Q: What does RPBE on rescaled r2SCAN geometries give for a freestanding (110) thin film (t = 0.68 nm) of iridium (Ir) [Fm-3m] (5-monolayer film, J ∥ [1-10], 300 K) (remark: not checked against measurements; functionals differ widely on its moments)?
A: The ballistic conductance per unit width is 14.6 G₀/nm, the Sharvin conductance per unit cross section G_Sh/A is 1.65 ×10¹⁵ S/m², the (G_bal/A)/(G_bal/A)_bulk is 0.827, the relative conductivity σ/σ_bulk (constant-τ approximation, same τ for both) is 0.541 and the relative contribution of the majority spin channel to the total ballistic conductance is 49 %.